{"formula": "hexagonal Zn3Ga2RuLa3", "sg": "P-62m, hexagonal", "xc": "PET-OMat-S (machine-learned potential)", "shear modulus (VRH average) [GPa]": 21.23, "modulus of elasticity (Hill average) [GPa]": 56.21, "elastic stiffness constant C11 [GPa]": 63.47, "elastic stiffness constant C12 [GPa]": 40.51, "elastic stiffness constant C13 [GPa]": 46.49, "elastic stiffness constant C33 [GPa]": 101.6}